Simulation summary

Calculations on an O atom (bonded to 2 In and 2 Zn; to 1 In and 2 Zn without the defect; 1.82 Å from the defect) at an O vacancy holding two H (charge +2; as one H on metal and a hydroxyl; the missing O was bonded to 1 In, 1 Ga and 2 Zn; nearest metals Ga at 1.8 Å, Zn at 2.1 Å, In at 2.3 Å, Zn at 2.5 Å and Zn at 3.3 Å) in amorphous InGaZnO4 cooled from the melt at 270 K/ps with HSE06 on r²SCAN geometries (remark: such values missed their lab check; a learned potential made the glass; the sign means little, as η is near 1) yield a ¹⁷O C_Q of -2.35 MHz.